## MoO2Cl2/fluorinated rutile-SnO2(110) (F_t 4.7 nm⁻², F_br 4.7 nm⁻²), coverage 0.78 per nm², reacted: MoO2FCl2 (with F from the surface, on F and Sn)
rev-vdW-DF2//r2SCAN+rVV10 results
remark: not checked against measurements; depends on the slab's thickness; other products may be lower
reactive adsorption energy from the gas (negative if exothermic): -0.58 eV

## amorphous Ga-Zn oxide (Ga:Zn = 1:5), O atom (bonded to 4 Zn; 3.15 Å from the defect) at an O vacancy (charge +2; the missing O was bonded to 1 Ga and 2 Zn; nearest metals Zn at 2.0 Å, Ga at 2.0 Å, Zn at 2.5 Å, Zn at 3.2 Å and Ga at 3.2 Å)
r²SCAN results
remark: not checked against measurements; a learned potential made the glass; without the cell's charged background, about 0.2 eV higher per unit of positive charge; with the core hole its sign may differ
initial-state O 1s binding-energy shift (relative to its element's mean in the defect-free film): 0.10 eV
initial-state O 1s binding-energy shift (relative to the same atom without the defect): 0.24 eV

## the reaction Ti(NH3)I* → Ti(NH2)I* + H* on N/Ti-terminated TiN(100)
optB88-vdW//rev-vdW-DF2 results
remark: the same calculation in rev-vdW-DF2 missed its lab check
activation barrier from the adsorbed reactant: 0.47 eV

## lithium- and hafnium-codoped wurtzite GaN, with 4.17% and 8.33% of cation sites occupied, respectively, fully relaxed, single Ga42Hf4Li2N48 SQS
r2SCAN+rVV10 results
mean Born effective charge of N (perpendicular to c): -2.66 e
mean Born effective charge of N (along c): -2.81 e